First-principles data

| Formula | Space group | System | Method | Remark | top zone-centre optical mode [1/cm] |
|---|---|---|---|---|---|
| RuGe2 | C2/m | at 20 GPa | PET-OMAD-S (machine-learned potential) | without LO-TO splitting | 393 |
| SrAu2ZnGa | I-4m2 | - | vdW-DF-cx | without LO-TO splitting | 178 |